{"formula": "Ag7Cu", "sg": "Fm-3m", "xc": "LAK", "density of states within about 0.2 eV of the Fermi energy [states/eV per atom]": 0.272}
{"formula": "CdLa3", "sg": "Pm-3m", "xc": "GGA-PBEsol", "mean atomic volume [Å³ per atom]": 30.5}